Q: What does DFT-r2SCAN give for an In atom (bonded to 5 O; to 6 O without the defect; 3.93 Å from the defect) at interstitial H (charge -1; as H on metal; nearest metals Ga at 1.6 Å, Zn at 1.8 Å, Ga at 2.9 Å, In at 3.0 Å and Ga at 3.2 Å) in amorphous InGaZnO4 (remark: such values missed their lab check, which had only other elements; a learned potential made the glass; usually not the lowest form at this charge)?
A: The ¹¹⁵In NQCC (C_Q) is -192 MHz and the quadrupolar asymmetry parameter η_Q is 0.77.